## EuYbSn (P6_3/mmc, No. 194)
DFT (r2SCAN) results
NN Yb–Sn separation: 3.13 Å
shortest Eu–Eu distance: 3.55 Å

## BaZn2(BO3)2 (P212121)
r²SCAN shifted to the HSE06 gap results
real part of the refractive index for E ∥ a at 589 nm: 1.74
refractive index at 589 nm for light polarized along b: 1.71
refractive index at 589 nm for light polarized along c: 1.74

## YPd4In8 (I4/mmm)
DFT (r2SCAN) results
Y-4d N(E_F) per eV per Y atom: 0.79
Pd-4d N(E_F) per eV per Pd atom: 0.22
In-5s N(E_F) per eV per In atom: 0.064
In-5p N(E_F) per eV per In atom: 0.21

## MnRhCu2 (P4/mmm, No. 123)
DFT (r2SCAN) results
bare Drude plasma energy: 4.68 eV
minimum unscreened plasma energy over polarizations: 3.88 eV
LSPR quality factor −ε′/ε″ (λ = 633 nm): 0.08
absorptance averaged over the solar spectrum in the opaque limit: 37 %
daylight transmittance of a 10 nm film: 16 %
energy width ΔE of the hyperbolic window: 0.00 eV

## Ti8C3N (P63mc)
DFT (r2SCAN) results
optical reflectivity R at 450 nm: 40 %
optical reflectivity R at 550 nm: 45 %
optical reflectivity R at 633 nm: 52 %
optical reflectivity R at 650 nm: 53 %

## NaAgPuS3 (P21/m)
r²SCAN shifted to the HSE06 gap results
computed absorption onset energy minus bandgap: 0.12 eV
direct absorption onset at α = 10 μm⁻¹: 1.41 eV
α_dir(589 nm): 12 per μm
ideal PCE at 0.5 μm absorber thickness (direct transitions only): 28.9 %

## NaTl3Pa2Te6 (C2/m, No. 12)
r²SCAN+rVV10 shifted to the HSE06 gap results
refractive index at 589 nm approximately along c*: 3.08
refractive index at 589 nm in a direction 7° from the b axis: 3.17
RI at 589 nm (vibration direction 8° from a): 3.35

## Ag7Zn2 (P-62m)
DFT (r2SCAN) results
remark: metallic, and in good metals electrons carry most of the heat
bulk-to-shear modulus ratio: 3.60
compressional wave velocity: 3.79 km s⁻¹
shear wave velocity: 1.71 km s⁻¹
average elastic wave velocity v_m: 1.92 km s⁻¹
θ_D: 224 K
minimal lattice thermal conductivity (k_min): 0.62 W/m·K